compound & symmetry & system & method & remark & result & measured \\
\hline
barium stannate & R$\bar{3}$ & V$_\text{Ba}^{0}$ defect, supercell of 40 atoms & DD-RSH-CAM & - & calculated widest gap in the density of states around E$_{F}$ 2.877 eV; calculated energy separation between the highest filled and lowest empty states 0.840 eV; net magnetic moment of the simulation cell (spin only) 2 μ_B; highest spin magnetic moment among all atomic sites 0.481 μ_B & undoped BaSnO3 (perovskite, Pm-3m): band gap = 3.1 eV \\
AlCu$_{2}$Hf(10$\bar{1}$0) slab & P6$_{3}$/mmc & d$_{slab}$ = 3.6 Å & rev-vdW-DF2 & doubtful: it includes the strain energy of another functional's geometry & specific surface energy 2.28 J m⁻² & - \\
TlAgNa$_{2}$F$_{6}$ & R3 & V$_\text{Na}^{0}$ defect (site 2 of 2), 30-atom supercell, elemental reference states & AM05 & doubtful: it includes the strain energy of another functional's geometry & formation enthalpy 4.73 eV & - \\
titanium disulfide & - & Bi$_\text{S}$ defect in a sheet, substituted fraction x = 1/24 & PBEsol & - & calculated widest gap in the density of states around E$_{F}$ 0.542 eV; calculated energy separation between the highest filled and lowest empty states 0.000 eV & - \\
InSc$_{3}$ & Pm$\bar{3}$m & V$_\text{Sc}^{0}$ defect, supercell of 32 atoms, under scandium-rich conditions & PET-OMat-S (machine-learned potential) & - & formation enthalpy 1.44 eV & - \\
V$_{2}$Zr(10$\bar{1}$0) slab & P6$_{3}$/mmc & d$_{slab}$ = 13.4 Å & r²SCAN & - & specific surface energy 2.02 J m⁻² & - \\
MnTiSe$_{4}$ & C2/m & freestanding sheet, 1-layer slab & HSE06 & - & highest spin magnetic moment among all atomic sites 3.715 μ_B & - \\
SrNi2Si2N & I4/mmm & - & r²SCAN & - & cell parameter a 3.826 Å; unit-cell parameter c 11.83 Å; calculated density 5.275 g/cm^3; mean nearest-neighbor separation 2.073 Å; minimum interatomic distance 1.728 Å & - \\
SrBaNa$_{2}$B$_{2}$O$_{6}$ & Cm & - & SevenNet-l3i5 (machine-learned potential) & - & transverse wave speed c$_{T}$ in a polycrystalline solid 2.670 km s⁻¹; θ$_{D}$^el 374.2 K & - \\
MoNbHf$_{2}$C$_{4}$(11$\bar{2}$0) slab & R3m & d$_{slab}$ = 4.8 Å & r²SCAN & - & specific surface energy 3.40 J m⁻² & - \\
Bi$_{2}$Pb$_{2}$S$_{3}$Po$_{2}$ & P$\bar{3}$m1 & Po$_\text{i}^{0}$ defect, supercell of 36 atoms & r2SCAN+rVV10 & - & maximum displacement of a host atom from its unrelaxed position 0.552 Å & - \\
Mo$_{6}$Nb$_{5}$Ta(001) slab & Immm & d$_{slab}$ = 13.5 Å & vdW-DF3-opt1 & - & DOS near E$_{F}$ (about ±0.2 eV) 0.879 states/eV per atom & - \\
Al$_{3}$ScAs$_{4}$S$_{16}$ & I$\bar{4}$ & - & LDA & - & calculated VBM–CBM gap 1.01 eV & - \\
SrSb2Se4 & Fdd2 & P substituting for Se (4-fold site), 1 in 16 & r²SCAN & - & ⟨d$_{NN}$⟩ (dopant site, 2-fold coordination) 2.560 Å; volumetric strain based on volume per atom 0.913 % & - \\
YLF(001) slab & I4$_{1}$/a & d$_{slab}$ = 13.3 Å & HSE06 & - & mean nearest-neighbor separation 1.961 Å; separation of the film's two opposite outermost atomic planes 12.58 Å; minimum interatomic distance 1.891 Å & - \\
GaCd$_{2}$AgS$_{2}$Se$_{2}$ & Cm & Te$_\text{Se}$ defect (next to 3 Cd and 1 Ga), substituted fraction x = 1/8 & evGW@r2SCAN & - & calculated widest gap in the density of states around E$_{F}$ 0.826 eV; calculated energy separation between the highest filled and lowest empty states 0.826 eV & - \\